When WTa2S5Te (space group P3m1) is calculated with vdW-DF3-opt2, the formation energy is -0.94 eV per atom.